{"formula": "gaseous Y(SH)3", "case": "name: tris(sulfanyl)yttrium", "xc": "binary-encounter-Bethe (BEB) theory on G0W0 levels//ωB97X-D3(BJ)", "remark": "not checked against measurements", "total electron-impact ionization cross section at 70 eV [Å²]": 17.7, "total electron-impact ionization cross section at 100 eV [Å²]": 16.5, "total electron-impact ionization cross section at 200 eV [Å²]": 12.2, "total electron-impact ionization cross section at 500 eV [Å²]": 6.83, "total electron-impact ionization cross section at 1000 eV [Å²]": 4.06}